Formula & Space group & System & Method & Remark & Quadrupole coupling eQVzz/h of ⁸⁷Sr [MHz] & Net spin on the atom (in its Voronoi cell) [electrons] \\
\hline
monoclinic hafnium oxide & P2₁/c & defect pair of strontium on the hafnium site and sulfur on the oxygen site, charge -1, spin 1/2, on the O site with 3 Hf at a mean 2.08 Å, about C1 symmetry, nucleus: Sr with 6 O at 2.27 to 2.47 Å and 1 S at 2.92 Å, part of the defect, 2.92 Å from the atom with the most spin & PBEsol on HSE06 geometries & this charge is never the stable one & 63.7 & 0.019 \\